Computed values

## orthorhombic BaSeS (Cmcm), sheet, 3 monolayers
rVV10 results
electron affinity (EA): 3.82 eV